Simulation summary

Compound, Symmetry, System, Theory, Remark, Result
barium niobium oxide (BaNb2O6), Pbam, "(100) slab, slab thickness = 12.1 Å", HSE06 hybrid DFT, -, electron affinity 3.1 eV
ordered Mg0.2Cd0.6Zn0.2Te (11-20) surface, R3m, slab thickness = 4.5 Å, r2SCAN meta-GGA, -, calculated band gap 2.6 eV
intermetallic Sc5Co2, C2/c, -, BEEF-vdW, -, density of states within about 0.4 eV of the Fermi level 1.149 states/eV per atom
AuCuS4, P2/c, -, LC-ωPBE, -, calculated band gap 5.2 eV
Cr3NAs, I4/mcm, "(100) surface, 5.3 Å film", r²SCAN+rVV10, "doubtful: the cells may be in different spin or electronic states, so their differences needn't come from the stated change", net moment 0.8 μB/atom
SnTeS4, Pmn21, "freestanding sheet, 2L", rVV10, -, electron affinity 5.5 eV
Ta2RuFe3, P63/mmc, "neutral Ru-on-Fe antisite, 36-atom cell, from the pure elements", r²SCAN+rVV10, doubtful: it includes the strain energy of another functional's geometry, defect formation energy -0.2 eV
lanthanum ruthenium silicide (LaRuSi2), P21/m, "point defect Pd_Ru, substitution level 1/8", HSE06 hybrid DFT, -, density of states within about 0.4 eV of the Fermi level 0.287 states/eV per atom
tantalum tungsten rhenium sulfide (TaWReS6), Cm, -, optB88-vdW, doubtful: it includes the strain energy of another functional's geometry, energy of formation -1.1 eV/atom
platinum tin telluride (PtSnTe), Pca21, "neutral point defect Pt_Te, 24 atoms per supercell, pure elements as reference", GGA-PBEsol, -, defect formation energy 2.0 eV
Ca2YAu2AgIn3, Amm2, "(010) surface, 6.8 Å film", HSE06 hybrid DFT, -, calculated band gap 0.0 eV
titanium germanide (Ti5Ge3), P63/mcm, "point defect Li_Ge, 8.33% Li doping", GGA-PBEsol, -, density of states within about 0.4 eV of the Fermi level 0.801 states/eV per atom